Hf$_\text{Cd}$ in cubic cadmium(II) telluride was studied in DD-RSH-CAM, where its highest stable charge equals 2 e and its lowest stable charge equals 0.00 e.
The reaction O-H* + TaCl5 → O-TaCl4* + HCl (first ligand exchange) on monoclinic ZrO$_2$(-111) with a bridging hydroxyl coverage of 4.5 OH/nm² (slab model with a 1.33 nm² lateral cell) was studied in r²SCAN+rVV10 (remark: not checked against measurements; a more strongly bound state lies off this path), where its adsorption energy before reaction (negative if bound) equals -2.70 eV.
substitutional In on the As site near the In-terminated InAs(001) surface covered with HfO$_2$ (d = 8.2 Å from interface 1 on the InAs side, upper InAs (001) face with cation termination contacting HfO$_2$, 4×In coordination) was studied in r²SCAN (remark: one site in one model; one charge is only metastable; includes a wider rearrangement of the stack; not converged with the cell's size; its depth differs with its charge; the same calculation in HSE06 missed its lab check), where its transition level above valence band of InAs (+4/+2) equals -0.37 eV.
The band of the bend of SiH bonded to two Cl and Si (2 modes per cell) at the reacting site after the step SiHCl3(g) → SiHCl2* + Cl* (at two neighbouring top atoms (bare Si and bare Si)) on otherwise hydrogen-terminated Si(111) surface (computational cell 1.2 nm² in area) was studied in r²SCAN+rVV10 (remark: not checked against measurements; the product may have lower forms), where its infrared intensity (per cell, field normal to the surface) equals 58 km/mol.